First-principles data

We ran rev-vdW-DF2 on substitutional O at the Co site 0.1 Å below the Co/Si-terminated CoSi(100) surface (O relaxes off the site) and found that its height of O above the clean surface's top atoms is 0.96 Å, its displacement of O from the lattice site is 1.80 Å, its distance from O to the nearest Si is 1.71 Å, its Bader charge of O is -1.55 e and its largest displacement of a host atom is 0.35 Å.
We ran rev-vdW-DF2 on substitutional O at the Al site 2.1 Å below the Al/Ru-terminated RuAl(110) surface (O relaxes off the site) and found that its height of O above the clean surface's top atoms is -3.11 Å, its displacement of O from the lattice site is 1.40 Å, its distance from O to the nearest Al is 1.83 Å, its distance from O to the nearest Ru is 2.10 Å, its Bader charge of O is -1.17 e and its largest displacement of a host atom is 0.35 Å.
We ran rev-vdW-DF2 on one oxygen atom incorporated on the cobalt sublattice of CoSi2 at 3.8 Å below the silicon-terminated (111) face (O relaxes off the site) and found that its height of O above the clean surface's top atoms is -3.59 Å, its displacement of O from the lattice site is 1.13 Å, its distance from O to the nearest Si is 1.71 Å, its Bader charge of O is -1.61 e and its largest displacement of a host atom is 0.37 Å.
We ran rev-vdW-DF2 on O substituting for one Si atom at a depth of 4.4 Å in Si-terminated C54 TiSi2(111) (axes a < b < c, O relaxes off the site) (remark: the clean surface is partly reconstructed) and found that its height of O above the clean surface's top atoms is -5.34 Å, its displacement of O from the lattice site is 1.29 Å, its distance from O to the nearest Si is 1.76 Å, its distance from O to the nearest Ti is 1.94 Å, its Bader charge of O is -1.43 e and its largest displacement of a host atom is 0.20 Å.
When the O/Ru(0001) penetration TS (the most weakly bound atom of an adsorbed layer of 5.2 O atoms/nm² (3 per cell), with the others left on the surface, between its most stable site on the surface and that up to 2.15 Å deep) is calculated with rev-vdW-DF2, the height of O above the clean surface's top atoms is -0.66 Å, the distance from O to the nearest Ru is 1.93 Å, the distance from O to the nearest other O of the layer is 2.63 Å and the Bader charge of O is -0.90 e.